Simulation summary

According to DFT-LDA, a 2D slab of As1 B1 (P-6m2) (thickness of 2 layers) (remark: doubtful) has an electron affinity of 4.45 eV. According to PET-MAD-S 1.6 (machine-learned potential), N3 Sc2 V1 (P-3m1) (remark: without LO-TO splitting) has a top optical phonon of 663 cm-1. According to GGA-PBE, Ge1 Hf2 N4 (Imma) (remark: doubtful: the cell and its end members may not have kept one structure) has an energy of mixing from Ge3N4 and Hf3N4 in the Fd-3m structure of 157.9 meV/atom. At the optB88-vdW level, O2 Ru1(001) surface (P4_2/mnm) (6.2 Å thick) shows a density of states within about 0.2 eV of the Fermi level of 0.619 states/eV per atom. According to revPBE, Au4 Ca1 O8 Sr1 (I-4) has an energy of formation of -0.97 eV/atom. According to GGA-PBEsol, ZrHf3Al2N2 (P3m1) has a lattice constant a of 3.178 Å and a lattice constant c of 14.23 Å. At the vdW-DF-C09 level, As1 Lu2 S8 V1 (I-4m2) shows a hole mass (harmonic mean over directions) of 1.100 m_e. At the HSE level, N1 Nb1 (I4_1md) shows a calculated band gap of 0.84 eV. As measured, N1 Nb1 (δ, cubic, Fm-3m) has a band gap of 0 eV (a metal, no gap). At the GGA-PBE level, a neutral Nb vacancy in C11b NbSi2 (I4/mmm) (27-atom cell) shows a density of states within about 0.4 eV of the Fermi level of 0.439 states/eV per atom. At the GGA-PBEsol level, Ga2HfZrP4F2 (Imm2) shows a calculated band gap of 0.00 eV. According to GGA-PBEsol, Li2NaPb (Fm-3m) (remark: doubtful) has a density of states within about 0.4 eV of the Fermi level of 0.402 states/eV per atom. At the GGA-PBEsol level, Co1 Ni1 Pd2 (Cmmm) shows a net moment of 0.82 μB/atom. According to GGA-PBEsol, Ca1 Cd1 O2 (P4/mmm) has a lattice constant a of 3.352 Å and a lattice constant c of 4.728 Å. At the PW91 level, Li1 Na1 O6 Ta2 (R3) (remark: doubtful: it includes the strain energy of another functional's geometry) shows an energy of formation of -2.70 eV/atom. At the HSE level, α-TiNBr (Pmmn) shows a calculated band gap of 1.54 eV. According to GGA-PBEsol, C1 Nb2 (P-3m1) has a density of states within about 0.4 eV of the Fermi level of 0.502 states/eV per atom. According to PBE+D3, a 2D slab of Bi1 Sb1 Se1 Te2 (C2/m) (1L nanosheet) has an energy of formation of -0.17 eV/atom. According to LAK, Al6 Co2 Ir1 Ni3 (I4/mmm) has a density of states within about 0.4 eV of the Fermi level of 0.292 states/eV per atom, a spin polarisation near the Fermi level of 12.15 % and a largest spin moment on one atom of 1.239 μB. According to DFT-LDA, a 2D slab of Bi1 Sb1 Te3 (R3m) (1L nanosheet) has a cleavage energy of 0.31 J/m2. According to PET-OMat-S+D3(BJ) (machine-learned potential), ordered Ta0.5Nb0.5P(010) surface (Imm2) (10.0 Å thick) has a surface energy of 3.45 J/m2. At the HSE06@PBE level, a 2D slab of ordered In0.5Ga0.5S (P6_3mc) (thickness of 3 layers) shows a calculated smallest direct gap of 1.970 eV. At the r²SCAN level, delafossite LaCuO2(11-20) surface (R-3m) (9.6 Å thick) shows an ionization energy of 3.48 eV. According to DFT-LDA, Bi1 Cu1 O1 Se1(100) surface (P4/nmm) (5.8 Å thick) has a work function of 4.18 eV. According to PBE+D3, B3 MgTe(110) surface (16.1 Å thick) (remark: doubtful: it includes the strain energy of another functional's geometry) has a surface energy of 0.47 J/m2.